CdSnGeZnS₄ (No. 6) | PBEsol (remark: without LO-TO splitting) | ω_max(Γ) 319 cm⁻¹